Simulation summary

Formula	Space group	System	Theory	Remark	Result	lab value
Cd4ZnS3Se2	Cm	(010) surface, 6.2 Å film	PBEsol	-	electron affinity χ 4.06 eV	-
Ti2Ni	Fd-3m, cubic	La on the Ti site (14-fold site), 1/16 substitution	N12	doubtful: it includes the strain energy of another functional's geometry	energy of substitution 1.50 eV	-
Sn3PO4F3	P1	N substituting for O (1-fold site), 1 in 12	r²SCAN+rVV10	-	total magnetic moment per cell 1 Bohr magnetons; largest on-site spin moment 0.155 Bohr magnetons	-
KHBr2	I4/mcm, tetragonal	(100) surface, film 14.5 angstroms in thickness	HSE06	-	film thickness t from the outermost nuclear positions 14.11 Å; minimum interatomic distance 1.507 Å	-
Co4NiCu2	R-3m, rhombohedral	-	PET-OMat-S (machine-learned potential)	without LO-TO splitting	highest optical phonon frequency at Γ 278 cm-1	-
NaLi2AgI4	Aem2	-	HSE06	-	cell volume per atom 36.4 A^3/atom	-
InGa5Al2As8	R3m, rhombohedral	Si on the Al site (site 1 of 2), 1/6 substitution	LDA	doubtful: it includes the strain energy of another functional's geometry	energy of substitution 1.72 eV	-
6H-BaFeO3	P63/mmc	neutral O vacancy (site 2 of 2), 30-atom cell	LDA	-	D(E) averaged from about 0.4 eV below to about 0.4 eV above E_F 0.329 states/eV per atom; spin polarisation near the Fermi level -64.95 %; total magnetic moment per cell 19.61 Bohr magnetons; largest on-site spin moment 3.385 Bohr magnetons	-
Mg3Cd4S4Se3	P1, triclinic	P on the S site (next to 1 Cd and 3 Mg), 1/8 substitution	evGW0@r²SCAN	-	calculated widest DOS gap near the Fermi level E_F 1.285 eV; calculated energy gap between occupied and unoccupied states 1.142 eV	-
Y5AsSb4	I4/mmm, tetragonal	(100) surface, film 4.3 angstroms in thickness	HSE06	-	IP 4.58 eV	-
BaCoF6	R-3m, rhombohedral	-	PBEsol	doubtful	arithmetic mean of the Voigt and Reuss shear moduli 23.38 GPa; isotropic Young's modulus in the Voigt–Reuss–Hill (VRH) scheme 61.69 GPa; elastic stiffness constant C11 87.20 GPa; elastic stiffness constant C12 41.53 GPa; elastic stiffness constant C13 33.09 GPa; elastic stiffness constant C33 126.4 GPa	-
Rh5Ni2	I4/mmm, tetragonal	neutral antisite Ni on the Rh sublattice (site 3 of 3), 35 atoms per supercell	PBEsol	-	D(E) averaged from about 0.4 eV below to about 0.4 eV above E_F 1.582 states/eV per atom; spin polarisation near the Fermi level -9.83 %; total magnetic moment per cell 6.059 Bohr magnetons; largest on-site spin moment 0.456 Bohr magnetons	-
CoAl5	P-3m1, trigonal	(11-20) surface, film 8.4 angstroms in thickness	HISS	-	spin polarisation near the Fermi level 6.28 %; largest on-site spin moment 1.802 Bohr magnetons	-
Sr5Ca3Si4	Pm, monoclinic	-	ωB97X	-	calculated widest DOS gap near the Fermi level E_F 4.507 eV; calculated energy gap between occupied and unoccupied states 4.507 eV	-
V2Si2O7	C2/m	In substituting for Si, 1 in 6	HSE06	doubtful: the cell isn't fully relaxed	calculated widest DOS gap near the Fermi level E_F 1.385 eV; calculated energy gap between occupied and unoccupied states 0.685 eV; total magnetic moment per cell 11 Bohr magnetons; largest on-site spin moment 1.623 Bohr magnetons	-
TiVC	I-4m2, tetragonal	neutral vacant C site (next to 4 Ti and 2 V), 30 atoms per supercell	LDA	doubtful: the average over energy may be far from the value at the Fermi level itself, and can even change the other way	D(E) averaged from about 0.4 eV below to about 0.4 eV above E_F 0.769 states/eV per atom	-
Ni2Ge3O8	C2/m, monoclinic	(100) surface, film 9.4 angstroms in thickness	r²SCAN	-	γ_surf 0.63 J/m²	-
Hf3SnS8	P2/m	sheet, 1 layer	HSE06+D3(BJ)	-	IP 7.18 eV	-
TaAsTe	Immm	-	PBEsol	without LO-TO splitting	highest optical phonon frequency at Γ 265 cm-1	-
CdI2-type ZrTe2	-	-	rVV10	-	length of lattice vector a 4.015 Å; c-axis lattice parameter 6.745 Å	a = 3.952, c = 6.66 Å (hexagonal)
Pd5SnGe	P4/mmm, tetragonal	neutral antisite Pd on the Sn sublattice, 28 atoms per supercell	HSE06	-	D(E) averaged from about 0.4 eV below to about 0.4 eV above E_F 0.268 states/eV per atom	-
Al7P4Sb2As	P1, triclinic	-	vdW-DF2	-	cell volume per atom 24.7 A^3/atom	-
Pt2NiZn	P4/mmm, tetragonal	-	PBEsol	-	length of lattice vector a 3.890 Å; c-axis lattice parameter 3.525 Å	-
Ba8Rh3Ag	R-3m, rhombohedral	neutral vacant Rh site, 24 atoms per supercell	r²SCAN	-	D(E) averaged from about 0.4 eV below to about 0.4 eV above E_F 0.673 states/eV per atom	-